[PET-OMat-S (machine-learned potential)] ScCu2Si2 (space group I4/mmm, tetragonal), Ti dopant on a Sc site (Ti_Sc), sublattice concentration 1/5: substitution energy = 1.07 eV
[SevenNet-0 (machine-learned potential)] Al6N3P2As (space group Pm, monoclinic), Te dopant on an As site (Te_As), sublattice concentration 1/4: substitution energy = 0.63 eV
[DFT-PBEsol] Ga4Al3N7 (space group Cm, monoclinic), B dopant on a Ga site (B_Ga) (site 4 of 4), sublattice concentration 1/8: substitution energy = 0.13 eV
[AM05] K3Na3Bi2 (space group P3m1), Cs substituting for K (next to 4 Bi, 1 K and 6 Na), 1 in 12 (remark: doubtful: it includes the strain energy of another functional's geometry): substitution energy = 0.27 eV
[AM05] NiAs-type TiSe (space group P63/mmc, hexagonal), Fe dopant on a Ti site (Fe_Ti), sublattice concentration 1/18 (remark: doubtful: it includes the strain energy of another functional's geometry): substitution energy = 3.73 eV
[DFT-r2SCAN] HfPdCuIn (space group F-43m, cubic), Ni dopant on a Pd site (Ni_Pd), sublattice concentration 1/8: substitution energy = 0.59 eV
[SevenNet-0 (machine-learned potential)] CuInSiSe4 (space group I-4, tetragonal), Al dopant on a Si site (Al_Si), sublattice concentration 1/5: substitution energy = -0.89 eV
[DFT-r2SCAN] Heusler LiNi2Ge (space group Fm-3m), Cu substituting for Ni, 1 in 16: substitution energy = 0.38 eV
[DFT-PBEsol] B11 TiAu (space group P4/nmm), Zn substituting for Au, 1 in 16: substitution energy = 0.48 eV
[DFT-HSE06] Ca2GeS4 (space group Ama2, orthorhombic), Sn dopant on a Ge site (Sn_Ge), sublattice concentration 1/4 (remark: doubtful: it includes the strain energy of another functional's geometry): substitution energy = 0.29 eV
[PET-OMat-S (machine-learned potential)] MgZr3N (space group Pm-3m), Hf substituting for Zr, 1 in 24: substitution energy = 0.11 eV
[r2SCAN+D3(BJ)] Zr2Pt2SSe7 (space group P3m1), Bi substituting for Se (site 3 of 7), 1 in 21: substitution energy = 2.89 eV
[DFT-HSE06] Cu2CdSiSe4 (space group Pmn21, orthorhombic), O dopant on a Se site (O_Se) (site 2 of 3), sublattice concentration 1/16: substitution energy = -1.44 eV
[PET-OMat-S (machine-learned potential)] D019 Ti3In, Mn dopant on a Ti site (Mn_Ti), sublattice concentration 1/18: substitution energy = 0.54 eV
[DFT-HSE06] Sn4Ge3Si5 (space group Pm, monoclinic), Pb dopant on a Sn site (Pb_Sn) (next to 2 Si and 2 Sn), sublattice concentration 1/8 (remark: doubtful: it includes the strain energy of another functional's geometry): substitution energy = 0.64 eV
[AM05] SrMg4AgZn2 (space group R-3m, rhombohedral), Au dopant on an Ag site (Au_Ag), sublattice concentration 1/4 (remark: doubtful: it includes the strain energy of another functional's geometry): substitution energy = -0.88 eV